First-principles data

LaScO3 (P3m1) by GGA-PBE -> cell length a 3.711 Å, c 5.945 Å, calculated density 5.431 g/cm^3, mean nearest-neighbour distance 2.197 Å; vs measured: LaScO3 (perovskite, Pnma): density 5.786 g/cm³ (from unit-cell volume)